Computed values

1. RhO(cod) adsorbed on Rh(111), cod: 1,5-cyclooctadiene: rev-vdW-DF2 shortest Rh_ads–Rh_surf distance 2.64 Å, d_min(O–Rh), adsorbate O to surface Rh 1.99 Å, max. Rh-C bond length (adsorbate) 2.21 Å, d_max(C-C) within the adsorbate 1.54 Å, intramolecular Rh–O bond length of the adsorbed species 2.02 Å